First-principles data

r2SCAN+rVV10 predicts that neutral V<sub>Al</sub> (next to 3 C and 2 O) in hexagonal Al<sub>2</sub>CO (aluminium monoxycarbide) [#187] (32-atom simulation cell) has a total magnetization of the cell of 1 Bohr magnetons and a largest on-site spin moment of 0.152 Bohr magnetons.
PBEsol predicts that AuCu3-type Ga<sub>3</sub>Lu (remark: doubtful) has a DOS near E<sub>F</sub> (about ±0.4 eV) of 0.307 states/eV per atom.
PBEsol gives the (10-11) surface of SrCd2As2 [P-3m1] (6.8 Å film) a mean NN distance of 2.740 angstrom, a slab thickness between the outermost nuclei of 4.416 angstrom and a shortest nearest-neighbor distance of 2.627 angstrom.
LDA predicts that a neutral Te vacancy (VTe) (next to 3 Ge and 3 Sb) in BiGeSbTe4 [R3m] (28-atom supercell) has a calculated HOMO-LUMO energy gap ΔE<sub>HL</sub> of 0.141 eV.
PBE predicts that the (0001) surface of dhcp Co [P63/mmc] (4.0 Å film) has a DOS near E<sub>F</sub> (about ±0.2 eV) of 0.740 states/eV per atom, a spin polarization near the Fermi level of -56.36 % and a largest on-site spin moment of 1.732 Bohr magnetons.
RPBE predicts that the (100) surface of Au [I4/mmm] (8.5 Å film) has a DOS near E<sub>F</sub> (about ±0.2 eV) of 0.294 states/eV per atom.
HSE06@PBE gives an ultrathin sheet of rhombohedral dibismuth triselenide (2-layer) an ionization energy of 5.77 eV.
PBEsol predicts that trigonal Al<sub>3</sub>As<sub>3</sub>In<sub>3</sub>P<sub>2</sub>Sb [#157] has a lattice parameter a of 7.176 angstrom, a cell parameter along the c axis of 6.829 angstrom, a density of 4.546 g/cm³, a mean NN distance of 2.490 angstrom and a shortest nearest-neighbor distance of 2.417 angstrom.
LAK predicts that anti-CdI2-type disilver monofluoride has a DOS near E<sub>F</sub> (about ±0.4 eV) of 0.109 states/eV per atom.
PBE predicts that Au substituting for Cd (site 1 of 5) in Cd5ZnSSe5 [Cm] (20% Au) has a lattice parameter a of 22.37 angstrom, a lattice parameter b of 4.232 angstrom, a cell parameter along the c axis of 7.388 angstrom, an avg. dopant–NN distance (4 neighbors) of 2.596 angstrom and a change in cell volume per atom of -2.106 %.
PET-OMat-S (machine-learned potential) predicts that the (001) surface of orthorhombic titanium nickel silicide (TiNiSi<sub>2</sub>) [#59] (9.7 Å thin film) has a surface formation energy of 0.98 J/m^2.
PBE gives the (11-20) surface of rhombohedral MgS<sub>4</sub>SeZn<sub>4</sub> [#160] (7.8 Å thin film) a calculated band-gap energy of 2.56 eV.
WC predicts that neutral V<sub>Zr</sub> (site 1 of 2) in orthorhombic O<sub>8</sub>SiZr<sub>3</sub> [#65] (24-atom simulation cell, with respect to the elemental phases) (remark: doubtful: it includes the strain energy of another functional's geometry) has a formation enthalpy of 14.76 eV.
SCAN predicts that As<sub>Se</sub> in pyrite-type palladium diselenide (1 of 16 replaced) has a DOS near E<sub>F</sub> (about ±0.4 eV) of 0.523 states/eV per atom.
PBE gives the (010) surface of monoclinic C<sub>3</sub>GeSi<sub>3</sub>Sn [#8] (3.4 Å thin film) (remark: doubtful: it includes the strain energy of another functional's geometry) a surface formation energy of 1.32 J/m^2.
LDA gives a neutral As vacancy in BeGePAs [R3m] (28-atom cell, from the pure elements) (remark: doubtful: it includes the strain energy of another functional's geometry) a formation enthalpy of 2.15 eV.